At the rev-vdW-DF2 level, an ordered monolayer of the thiol C7H8S (R-SH → RS* + ½ H2, R = benzyl) on clean Cu(111) (packing density 4.55 molecules/nm², 2 per supercell) (remark: not checked against measurements; without the metal adatoms that real thiolates bind) shows a reaction energy per molecule (from the uncoated surface and the gas, negative if favourable) of -1.56 eV and a reaction energy per area (from the uncoated surface and the gas, negative if favourable) of -7.1 eV/nm². At the rev-vdW-DF2 level, an ordered monolayer of the alcohol C18H38O (R-OH → RO* + H*, R = octadecyl, H* on a surface anion) on bare (-111)-oriented monoclinic ZrO2 surface (packing density 2.25 molecules/nm², 1 per supercell) (remark: not checked against measurements) shows a reaction energy per molecule (from the uncoated surface and the gas, negative if favourable) of -2.82 eV and a reaction energy per area (from the uncoated surface and the gas, negative if favourable) of -6.4 eV/nm². At the r²SCAN+rVV10 on rev-vdW-DF2 geometries level, an ordered monolayer of the thiol C12H26S (R-SH → RS* + ½ H2, R = dodecyl) on clean Au(111) (packing density 5.49 molecules/nm², 2 per supercell) (remark: not checked against measurements; without the metal adatoms that real thiolates bind; without the herringbone reconstruction) shows a reaction energy per molecule (from the uncoated surface and the gas, negative if favourable) of -1.43 eV. At the rev-vdW-DF2 level, an ordered monolayer of the sulfonic acid C18H38O3S (R-SO3H → RSO3* + H*, R = octadecyl, H* on a surface anion) on bare monoclinic HfO2(001) (2.53 molecules per nm², 2 per cell) (remark: not checked against measurements; includes a rearrangement of the surface) shows a reaction energy per molecule (from the uncoated surface and the gas, negative if favourable) of -4.33 eV and a reaction energy per area (from the uncoated surface and the gas, negative if favourable) of -11.0 eV/nm². According to BEEF-vdW on rev-vdW-DF2 geometries, an ordered monolayer of the phosphonic acid C12H27O3P (R-PO(OH)2 → RPO3H* + H*, R = dodecyl, H* on a surface anion) on bare rutile TiO2(110) (packing density 3.49 molecules/nm², 2 per supercell) (remark: not checked against measurements; sensitive to the slab's thickness; protons moved, so the layer isn't quite the equation's product) has a reaction energy per molecule (from the uncoated surface and the gas, negative if favourable) of -2.50 eV. At the rev-vdW-DF2 level, an ordered monolayer of the carboxylic acid C13H10O2 (R-COOH → RCOO* + ½ H2, R = biphenyl-4-yl) on pristine TiN(100) (packing density 4.48 molecules/nm², 2 per supercell) (remark: not checked against measurements) shows a reaction energy per molecule (from the uncoated surface and the gas, negative if favourable) of -2.95 eV, a reaction energy per area (from the uncoated surface and the gas, negative if favourable) of -13.2 eV/nm² and a work function of the uncoated surface of 3.19 eV. At the optB88-vdW on rev-vdW-DF2 geometries level, an ordered monolayer of the aminosilane C16H37NSi (O-H* + R-SiMe2(NMe2) → O-SiMe2R* + HNMe2, R = dodecyl) on silanol-terminated alpha-quartz SiO2(0001) (9.7 OH nm⁻², all geminal) (packing density 1.95 molecules/nm², 2 per supercell) (remark: not checked against measurements) shows a reaction energy per molecule (from the uncoated surface and the gas, negative if favourable) of -1.82 eV. According to BEEF-vdW on rev-vdW-DF2 geometries, an ordered monolayer of the carboxylic acid C12H24O3 (R-COOH → RCOO* + ½ H2, R = 11-hydroxyundecyl) on clean Mo(110) (packing density 4.77 molecules/nm², 1 per supercell) (remark: not checked against measurements; a carboxylate has bent over, and binds through its carbon too) has a reaction energy per molecule (from the uncoated surface and the gas, negative if favourable) of -2.38 eV. According to r²SCAN+rVV10 on rev-vdW-DF2 geometries, an ordered monolayer of the carboxylic acid C7H6O2 (R-COOH → RCOO* + H*, R = phenyl, H* on a surface anion) on pristine Cu2O(111) (packing density 4.84 molecules/nm², 3 per supercell) (remark: not checked against measurements; a non-stoichiometric surface may be more stable; not every molecule is bonded to the surface; protons moved, so the layer isn't quite the equation's product; includes a rearrangement of the surface) has a reaction energy per molecule (from the uncoated surface and the gas, negative if favourable) of -1.72 eV. At the r²SCAN+rVV10 on rev-vdW-DF2 geometries level, an ordered monolayer of the alkyne C10H18 (R-C≡CH → RCC* + ½ H2, R = octyl) on clean Co(0001) (packing density 4.76 molecules/nm², 1 per supercell) (remark: not checked against measurements) shows a reaction energy per molecule (from the uncoated surface and the gas, negative if favourable) of -2.56 eV and a work function of the uncoated surface of 5.12 eV. According to optB88-vdW on rev-vdW-DF2 geometries, an ordered monolayer of the phosphonic acid C6H6F9O3P (R-PO(OH)2 → RPO3H* + H*, R = 1H,1H,2H,2H-perfluorohexyl, H* on a surface anion) on clean α-Al2O3(0001) surface (packing density 3.41 molecules/nm², 2 per supercell) (remark: not checked against measurements; protons moved, so the layer isn't quite the equation's product; includes a rearrangement of the surface) has a reaction energy per molecule (from the uncoated surface and the gas, negative if favourable) of -4.44 eV. According to BEEF-vdW on rev-vdW-DF2 geometries, an ordered monolayer of the carboxylic acid C19H38O2 (R-COOH → RCOO* + ½ H2, R = octadecyl) on clean Ag(111) (packing density 5.56 molecules/nm², 2 per supercell) (remark: not checked against measurements) has a reaction energy per molecule (from the uncoated surface and the gas, negative if favourable) of -0.88 eV and a work function of the uncoated surface of 4.65 eV.